Computed values

When silicon-site manganese (site 3 of 3) in beta′-Mg9Si5 (1/10 substitution) is calculated with HSE06 hybrid DFT, the ΔE_sub is 2.08 eV. When Ga substituting for Zn in CdHg2ZnS4 (I-42m) (1 in 4) is calculated with r2SCAN meta-GGA, the ΔE_sub is 0.77 eV. When germanium-site beryllium in Hf5Ge3 (P6_3/mcm, hexagonal) (1/12 substitution) is calculated with DFT (PBEsol) (remark: doubtful), the ΔE_sub is 1.73 eV. When tantalum-site bismuth in MoNb3Ta (P-1, triclinic) (1/6 substitution) is calculated with optB88-vdW (remark: doubtful: it includes the strain energy of another functional's geometry), the ΔE_sub is 1.53 eV. When Bi substituting for Te (site 1 of 3) in In4SSe2Te3 (Cm) (1 in 9) is calculated with rVV10, the ΔE_sub is 0.87 eV. When Sn substituting for Ga in CdGaSbTe (R3m) (1 in 7) is calculated with PET-MAD-S 1.6 (machine-learned potential), the ΔE_sub is 0.62 eV. When cobalt-site ruthenium (next to 9 Co, 1 Fe and 2 Ni) in Ni2Co7Fe (P-1, triclinic) (1/21 substitution) is calculated with SevenNet-l3i5 (machine-learned potential), the ΔE_sub is 0.44 eV. We ran r2SCAN+rVV10 on Ni substituting for Pt in Ca2Pt3Sn (R-3m) (1 in 12) and found that its ΔE_sub is 1.17 eV. We ran r2SCAN+rVV10 on oxygen-site selenium (2-fold site) in copper(II) metasilicate (Pmma, orthorhombic) (1/18 substitution) (remark: not the ground state) and found that its ΔE_sub is 4.31 eV. We ran r2SCAN+SOC on sulfur-site selenium (site 3 of 3) in Hg2AgBS4 (Pmn2_1, orthorhombic) (1/16 substitution) (remark: doubtful: it includes the strain energy of another functional's geometry) and found that its ΔE_sub is 0.20 eV. When Pt substituting for Li in LiSr2SiO4F (P21/m) (1 in 4) is calculated with r2SCAN meta-GGA, the ΔE_sub is 6.45 eV. When iridium-site platinum in NiAs-type IrSb (1/24 substitution) is calculated with DFT (PBEsol), the ΔE_sub is -0.53 eV.